antipolar orthorhombic HfO2 (space group Pbca) with substitutional calcium at 3.12% of cation sites, charge-compensating vacancies at 1.56% of O sites and uncompensated vacancies at another 3.12% of O sites (σ = 0, single SQS configuration, Hf31CaO61) was studied in r2SCAN (remark: not checked against measurements), where its energy relative to the polar Pca21 phase equals -11.6 meV per formula unit.
MoO2Cl2(a) → MoOCl2(a) + O(a) on the Mo(321) surface with a preadsorbed chlorine density of 7.2 atoms/nm² (1.11 nm² surface supercell) was studied in harmonic transition-state theory on rev-vdW-DF2 (remark: this method missed its lab check on clean surfaces' barriers; the layer rearranges into a higher form than its reference, and a lower one may exist; may be too fast, as any rise to the separated fragments isn't counted), where its log10 of the forward rate constant in s⁻¹ (200 °C) equals 7.7, its log10 of the forward rate constant in s⁻¹ (300 °C) equals 8.6, its log10 of the forward rate constant in s⁻¹ (400 °C) equals 9.3 and its log10 of the reaction probability per collision from the gas (300 °C, if the layer doesn't block it) equals 0.0.
Ca(Al) in cubic Al3GaP4 in No. 215 (atomically ordered alloy) was studied in DD-RSH-CAM (remark: not converged with the cell's size; a lower state may be missing; this method missed its lab check on levels), where its zero phonon line (electron capture at charge 0) equals 1.91 eV, its relaxation energy (electron capture at charge 0) equals 0.28 eV, its mean phonon energy (electron capture at charge 0) equals 34 meV, its lower bound on the Huang Rhys factor (electron capture at charge 0) equals 8.4, its classical barrier to nonradiative capture (electron capture at charge 0) equals 2.34 eV and its emission peak if radiative (electron capture at charge 0) equals 1.63 eV.
Within PBEsol ΔSCF on r²SCAN+rVV10 geometries, a C atom (in C2H5; bonded to 3 H and C) of reacted ZnEt2 (split into C2H5Zn (on Ge and O) and C2H5 (on Si)) on dimerized (100) face of Si0.5Ge0.5, each dimer carrying OH on its silicon atom and H on its germanium atom, with the OH groups zigzagging from side to side along the row (adsorption density 0.82 nm⁻²) (remark: its lab check passed, but had no case like this; one random arrangement of the alloy; other products may be lower) is found to have a core-level C 1s binding energy (from the vacuum level of the adsorbate-free surface, calibrated to one measured line) of 289.02 eV.
Pb/Ir(111) (single adatom) was studied in r²SCAN+rVV10 (remark: this method missed its lab check on barriers), where its hopping diffusion barrier in the easiest direction equals 0.094 eV.
Within r²SCAN+rVV10//rev-vdW-DF2, the reaction HI* → H* + I* on Ru(0001) precovered with 3.1 Me-amd per nm² (1.59 nm² cell, Me-amd: N,N'-dimethylacetamidinate) (remark: the same calculation in rev-vdW-DF2 missed its lab check on clean surfaces' barriers; the clean surface's value is doubtful; the saddle is mainly another motion than the bond's breaking; it binds differently on the clean surface; the clean surface's cell may differ in width) is found to have an energy of the transition state less that on the clean surface, both relative to the gas of 0.61 eV.
layered hexagonal (held flat) AlN with Zn on 8.33% of the cation sites and Ti on 8.33% of the cation sites (clamped to the wurtzite phase's (0001) plane at -1% biaxial strain, one quasi-random Al40Zn4Ti4N48 cell) was studied in LDA (remark: not checked against measurements), where its energy relative to the wurtzite film equals 400.1 meV per formula unit.
Within PW6B95-D3(BJ)//ωB97X-D3(BJ), the gas-phase proton-transfer ligand exchange between WOF4 and (CH3)3CNH2 forming WO((CH3)3CNH)F3 + HF (remark: the same calculation in ωB97M-V missed its lab check on transition metals' reaction enthalpies) is found to have a reaction enthalpy at 298 K of 17.8 kJ/mol.